Computed values

## orthorhombic Mn3CuAu2Sn2 [No. 38], +2% uniaxial strain along [100]
PET-OMat-S (machine-learned potential) results
elastic strain energy: 1.764 meV per atom
tension-positive uniaxial stress: 1.663 GPa

## orthorhombic Mg7PbSe6Te2 [No. 38], +2.4% uniaxial strain along [001], other dimensions held
PBE+D3(BJ) results
elastic strain energy: 2.605 meV per atom
tension-positive uniaxial stress: 1.182 GPa